1. In-Ga-Zn oxide (amorphous, 2:1:3 metal atomic ratio), Zn atom (bonded to 5 O; 3.27 Å from the defect) at an O vacancy holding one H (charge -1; as H on metal; the missing O was bonded to 2 In and 1 Ga; nearest metals Ga at 2.0 Å, In at 2.4 Å, In at 2.4 Å, Zn at 3.1 Å and Ga at 3.1 Å): r²SCAN (remark: not checked against measurements; a learned potential made the glass; it may ionize in a larger cell; metals trap two of the electrons, and in HSE06 such forms are almost never as stable as charge +1; includes a lasting rearrangement of the glass; without the cell's charged background, about 0.2 eV higher per unit of positive charge; with the core hole its sign may differ) initial-state Zn 1s binding energy relative to the average for zinc in the defect-free film -0.35 eV, initial-state ΔBE(Zn 1s) vs. the same atom without the defect -0.17 eV